First-principles data

Formula & Symmetry & System & Functional & Remark & Result \\
\hline
the gas-phase dissociation RhOI2 → RhI2 + O & - & - & B2GP-PLYP-D3(BJ)//ωB97X-D3(BJ) & not checked against measurements; a ground state's spin is unsure & bond dissociation energy at 0 K 4.35 eV \\
Nb & Im$\bar{3}$m & free-standing 2.99 nm thick (100) film, 18 atomic layers & PBEsol on rescaled r2SCAN geometries & this method missed its lab check on elements' work functions & workfunction ϕ 3.64 eV \\
InGaZnO$_{4}$ & P2/m & Mn substituting for Ga (Mn$_\text{Ga}$), Ga and Zn ordered in rows, charge +1, spin 3/2, about Cs symmetry, nucleus: Zn with 4 O at 1.96 to 2.04 Å, 3.36 Å from the atom with the most spin, mean of 2 alike & HSE06 hybrid DFT & the isotropic part lacks core polarization & a$_{iso}$(⁶⁷Zn) 2.87 MHz; ⁶⁷Zn anisotropic hyperfine constant b (A∥ = a + 2b) 0.24 MHz \\
Pca2₁ HfO$_{2}$ with 3.12% Ni on cation sites, compensated by vacancies on 1.56% of O sites & - & stress-free, one quasi-random Hf31NiO63 cell, uniform polarization reversal through the tetragonal structure & r2SCAN+rVV10 & not checked against measurements; the tetragonal structure is distorted & ferroelectric switching barrier 72.2 meV per formula unit; energy difference between the reversed and initial states at fixed dopant positions 19.7 meV per formula unit; P$_{sp}$ (half the switching charge along c) 50.2 μC cm⁻² \\